Calculated properties

Task: estimate the r2SCAN result for SnNiY₂ (#11).
Answer: width of the energy range where the principal components of Re ε differ in sign 0.00 eV and average interband ε₂ between 800 and 2500 nm 29